| Compound | Symmetry | Method | Result |
|---|---|---|---|
| tetragonal Nd2Mo2O7 | #88 | r2SCAN+U shifted to the HSE06 gap | refractive index at 589 nm (across c) 2.34; refractive index at 589 nm (along c) 2.38 |
| tetragonal Cu2PdGeS4 | #121 | HSE06 | theoretical band gap 0.00 eV |
| hexagonal GeNbS2 | #194 | r2SCAN | plasma frequency 3.90 eV; rms Fermi velocity 6.24 ×10⁵ m/s; resistivity times mean free path 23.3 ×10⁻¹⁶ Ω m²; lowest plasma frequency 2.15 eV; highest plasma frequency 4.52 eV; resistivity times mean free path along best axis 17.8 ×10⁻¹⁶ Ω m² |
| tetragonal CsZnIn2Cl5 | #140 | r2SCAN+rVV10 | electrons per atom (filled shells, Cs 5p) 6.0; band centre from the valence band top (filled shells, Cs 5p) -7.25 eV; electrons per atom (filled shells, Zn 3d) 10; band centre from the valence band top (filled shells, Zn 3d) -6.55 eV; electrons per atom (filled shells, In 5s) 1.9; band centre from the valence band top (filled shells, In 5s) -2.17 eV |
| monoclinic BaCa5Te6 | #12 | HSE06 | theoretical band gap 2.26 eV |
| K2LaBiS4 | P2/m | r2SCAN+rVV10 | energy above hull 0.0 meV/atom; cohesive energy 4.19 eV/atom; density 4.15 g/cm³; formation energy with spin-orbit coupling -1.534 eV/atom |
| orthorhombic TeO3 (tellurium(VI) oxide) | #62 | r2SCAN shifted to the HSE06 gap | onset of direct absorption at 1 per μm 3.41 eV; theoretical onset above band gap 0.54 eV; onset of direct absorption at 10 per μm 3.80 eV; direct absorption at 589 nm 0.00 per μm; efficiency of an ideal solar cell 0.5 μm thick by direct absorption 1.9 % |
| tetragonal Ni5Ga2Sb | #139 | r2SCAN | net spin moment (with spin-orbit coupling) 0.44 μB per formula unit |